Calculated properties

OsPSb (space group #31) by B1WC → theoretical band gap Eg 1.09 eV
ordered CsK0.5Rb0.5PtC2 (space group #8), -3% biaxial strain in the (010) plane by HSE06 → theoretical Eg (direct) 1.618 eV, strain energy 27.33 meV/atom, average of the two in-plane principal stresses (tension taken as positive) -5.545 GPa
ordered Mg0.2Cd0.8Se (space group #119) by PET-OMAD-S (machine-learned potential) → elastic modulus C44 20.68 GPa, Poisson's ratio νH in the Hill approximation 0.371, aggregate compressional wave velocity VP 3.627 km s⁻¹, S-wave velocity of the polycrystalline material 1.641 km s⁻¹, elastic-constant Debye temperature TD 182.0 K
ordered Sc0.5Ga0.25Al0.25N (space group #123) by BEEF-vdW → cell volume per atom 10.5 A^3/atom
MoGe2C3 (space group P3m1) by HSE06 → density of states N(E) averaged over approximately EF ± 0.2 eV 0.148 states/eV per atom, GH 121.1 GPa, Young's modulus E in the Hill approximation 304.0 GPa, elastic modulus C11 397.0 GPa, elastic modulus C12 128.2 GPa, elastic modulus C13 91.96 GPa
infinite-layer SrCuO2 (space group P4/mmm) by MGGAC → density of states N(E) averaged over approximately EF ± 0.2 eV 0.177 states/eV per atom, average electron speed at the Fermi level 6.753 10⁵ m/s
YTeH (space group #187) by DD-RSH-CAM → theoretical Eg (direct) 2.215 eV
Al7N3Sb4 (space group #146), on the lattice of Ga7N3Sb4 by PET-OMat-S (machine-learned potential) → lowest zone-center optical phonon frequency (negative if imaginary) 83.81 cm-1